r²SCAN+rVV10 with HSE06 band edges predicts that K2Se3 (110) contacted by Ti4O5 (101) (remark: this method failed a lab check: a barrier's change between two metals on one substrate) has an n-type Schottky barrier height of 0.98 eV and a p-type Schottky barrier height of 0.50 eV.

r²SCAN predicts that In_Si substitutional defect at the Si(001)-SiO2 interface, abrupt-interface model (incorporated dose: 1.69x10^14 at/cm2) (remark: an idealized interface; this method failed its lab check) has an interfacial segregation energy (Si bulk reference) of -0.10 eV.